Calculated properties

Formula  Case  Theory  Remark  Segregation energy at the most stable site, relative to a substitutional site in bulk W (negative = favorable segregation) [eV]
Si at the Σ3 (112)[1-10] symmetric tilt grain boundary in bcc W  one solute atom per 0.74 nm²  r2SCAN  this method missed its lab check  -0.41